Computed values

A neutral N vacancy in TiNbN2 in I41/amd (32-atom cell) was studied in DFT-r2SCAN, where its N(E) within ~0.4 eV of EF equals 0.453 states/eV per atom.
CaHgBi in F-43m was studied in DFT-PBE, where its N(E) within ~0.4 eV of EF equals 0.548 states/eV per atom.